DFT results

r2SCAN+rVV10//rev-vdW-DF2 gives the reaction TiBr4* + SiCl3* → TiBr3* + SiBrCl3* on Si-terminated TiSi(210) (axes b < c < a) (remark: this method puts whole depositions too far uphill) a ΔE$_{r}$ (each adsorbed species calculated separately) of 1.30 eV.
r2SCAN+rVV10 gives the etch step (*Si)2(*SiF)Si• + F2(g) → (*Si)2(*SiF)SiF + F(g) (the dangling bond taking F from F2) on Si(100)-(2×1), with one F on each dimer atom (1.18 nm² cell) (remark: not checked against measurements; other bonds change too; the path was followed in a higher electronic state) a reaction energy from the separated reactants to the adsorbed products, before desorption of -7.78 eV and a desorption energy of the gaseous reaction product of 3.74 eV.
RPBE//rev-vdW-DF2 predicts that the reaction CuCl* + Si* → Cu* + SiCl* on Cu(111) (remark: this method puts whole depositions too far uphill) has a ΔE$_{r}$ (each adsorbed species calculated separately) of -0.47 eV.
rev-vdW-DF2 gives dissociation of adsorbed Si$_{2}$Cl$_{6}$ into SiCl$_{2}$SiCl$_{3}$* and Cl* on Si-terminated NiSi$_{2}$(111) (remark: not checked against measurements) a ΔE$_{r}$ (each adsorbed species calculated separately) of -1.06 eV.
RPBE//rev-vdW-DF2 gives dissociation of adsorbed SiFI$_{2}$ into SiFI* and I* on Si-terminated NbSi$_{2}$(10$\bar{1}$2) (remark: not checked against measurements) a ΔE$_{r}$ (each adsorbed species calculated separately) of -0.37 eV.
r2SCAN+rVV10//rev-vdW-DF2 gives conversion of the ring species cyclo[CH$_{2}$CH$_{2}$CH$_{2}$CH$_{2}$CH$_{2}$CH$_{2}$]* to cyclo[CH$_{2}$CH$_{2}$CH$_{2}$CH$_{2}$CH$_{2}$CH]* with release of H* onto Mo(110) (remark: not checked against measurements) a ΔE$_{r}$ (each adsorbed species calculated separately) of -0.45 eV.
RPBE//rev-vdW-DF2 gives the reaction CCHCH(O)CC* → CCCHO* + CHC* on Ru(10-15) (remark: not checked against measurements) a ΔE$_{r}$ (each adsorbed species calculated separately) of -1.02 eV.
optB88-vdW//rev-vdW-DF2 gives *CH$_{2}$NH$_{2}$ → *CHNH$_{2}$ + *H on the N/Ti-terminated TiN(100) facet (remark: not checked against measurements) a ΔE$_{r}$ (each adsorbed species calculated separately) of 1.24 eV.